Calculated properties

Task: estimate the DFT (r2SCAN) result for Rh5Zn in P4/mmm.
Answer: cell parameter a 2.707 Å, lattice parameter c 11.17 Å, density 11.77 g/cm3, mean distance to the closest neighbouring atom 2.662 Å and mean interatomic distance between zinc and its 12 nearest neighbouring atoms 2.668 Å

Task: estimate the DFT (r2SCAN) result for Pd$_{3}$S$_{2}$ (palladium sulfide) in No. 155.
Answer: cell parameter a 6.170 Å, lattice parameter c 7.814 Å, density 7.413 g/cm3 and mean distance to the closest neighbouring atom 2.435 Å

Q: What does hybrid DFT (HSE06) give for Mg2HgZn2Te5 in R3m (at 0.5 GPa)?
A: The cell parameter a is 4.474 Å, the lattice parameter c is 54.99 Å, the density is 5.320 g/cm3, the mean distance to the closest neighbouring atom is 2.719 Å, the shortest bond length from Hg to its first coordination sphere is 2.795 Å and the maximum distance from Hg to its first-shell neighbors is 2.809 Å.

Experimentally, unstrained AuSn2 (Pbca) has a density of 10.168 g/cm³ (296.9 K, specific gravity of alloy at this composition).
Q: What does DFT (r2SCAN) give for AuSn$_{2}$ intermetallic in No. 58 (ε$_{biax}$ = +3% in the (010) plane)?
A: The cell parameter a is 5.606 Å, the unit-cell parameter b is 6.714 Å, the lattice parameter c is 4.125 Å, the density is 9.291 g/cm3, the mean distance to the closest neighbouring atom is 2.748 Å and the shortest bond length from Au to its first coordination sphere is 2.748 Å.

Measurements on In (I4/mmm) find a = 3.25, c = 4.95 Å (tetragonal) and a density of 7.3 g/cm³ (face-centred tetragonal, 293 K).
Q: What does DFT (r2SCAN) give for bct In?
A: The cell parameter a is 3.210 Å, the lattice parameter c is 5.100 Å, the density is 7.257 g/cm3, the mean distance to the closest neighbouring atom is 3.210 Å, the shortest bond length from In to its first coordination sphere is 3.210 Å and the maximum distance from In to its first-shell neighbors is 3.414 Å.

Task: estimate the DFT (r2SCAN) result for ordered NaBr$_{0.75}$Cl$_{0.25}$ in No. 38 (remark: doubtful: two programs disagree under PBEsol).
Answer: cell parameter a 4.739 Å, unit-cell parameter b 10.97 Å and lattice parameter c 10.70 Å

Q: What does r2SCAN+rVV10 give for TaGaOCl4 in C2?
A: The cell parameter a is 12.22 Å, the unit-cell parameter b is 3.872 Å, the lattice parameter c is 7.060 Å, the density is 4.256 g/cm3, the mean distance to the closest neighbouring atom is 2.302 Å and the conventional unit cell angle β is 107.4 °.

Q: What does DFT-PBEsol give for ordered Ge$_{0.25}$Si$_{0.75}$ in No. 115?
A: The cell parameter a is 3.890 Å, the lattice parameter c is 5.490 Å, the density is 3.136 g/cm3, the mean distance to the closest neighbouring atom is 2.372 Å, the shortest bond length from Si to its first coordination sphere is 2.363 Å and the maximum distance from Si to its first-shell neighbors is 2.398 Å.